Computed values

| Compound | Space group | Method | Energy width ΔE of the hyperbolic window [eV] | Average interband contribution to Im(ε) in the 800–2500 nm range |
|---|---|---|---|---|
| holmium | R-3m | r2SCAN | 0.06 | 31 |